diffusion of the pair of substitutional Ag and a vacancy on Al sites along the Σ3 (112)[1-10] symmetric tilt grain boundary in L12 Al3Sc | DFT (PBEsol) (remark: not checked against measurements) | energy of the defect at the boundary minus that of the same defect in bulk Al<sub>3</sub>Sc: -0.14 eV
diffusion of the pair of substitutional Ti and a vacancy on Al sites along the coincidence interface of Al3Sc(111) with Ta-terminated WC-type TaN(0001), 1:4 lattice match, 0° rotation, strains of -1.6% and -1.6% in TaN | RPBE (remark: the same calculation in r2SCAN missed its lab check; an idealized interface; not relaxed in its magnetic state) | energy of the defect at the boundary minus that of the same defect in bulk Al<sub>3</sub>Sc: 0.23 eV
diffusion of the pair of substitutional P and a vacancy on Al sites along the coincidence interface of Al3Sc(111) with O-terminated α-quartz SiO2(0001), matched at 3:4 surface cells, rotated by 30°, SiO2 strained by 1.7% and 1.7% | RPBE (remark: the same calculation in r2SCAN missed its lab check; an idealized interface; a lower structure may exist) | energy of the defect at the boundary minus that of the same defect in bulk Al<sub>3</sub>Sc: -2.96 eV